DFT results

α-quartz SiO2 (P3_221), (N_O–C_Si) defect complex, charge 0, C1 symmetry, local vibrational mode: the 2nd highest of 4, mainly a stretch of O-C, in a phonon gap by r²SCAN (remark: its lab check passed, but had no case like this) → harmonic frequency 978 cm^-1, harmonic vibrational wavenumber after ¹²C → ¹³C isotopic substitution of the defect's C 965 cm^-1, harmonic wavenumber after ¹⁶O → ¹⁸O isotopic substitution of one oxygen atom 1.40 Å from the defect's carbon 960 cm^-1
clean Si(001)-2x1 surface whose first and second atomic layers are Ge, reaction SiH4(g) → SiH3* + H* (dissociative adsorption) at the two atoms of one dimer (bare Ge and bare Ge), 2.36 nm² surface cell by rev-vdW-DF2//r2SCAN+rVV10 (remark: not checked against measurements) → adsorption energy prior to reaction, negative for binding -0.28 eV, reaction energy from separated reactants to product -1.16 eV